monoclinic HfO2 [P21/c], Tc on Hf's site, net spin 0 μB at charge +3 and 1 μB at charge +2 | HISS (remark: such values missed their lab check) | relaxation energy in charge state +3, from the equilibrium geometry of charge state +2 0.93 eV | Huang–Rhys S of the final charge state +3 after a vertical transition at the geometry of charge state +2 23 | effective phonon energy ħΩ in charge state +3, along the +3/+2 configuration coordinate 33 meV | relaxation energy in charge state +2, from the equilibrium geometry of charge state +3 1.03 eV | Huang–Rhys S of the final charge state +2 after a vertical transition at the geometry of charge state +3 26 | effective phonon energy ħΩ in charge state +2, along the +3/+2 configuration coordinate 33 meV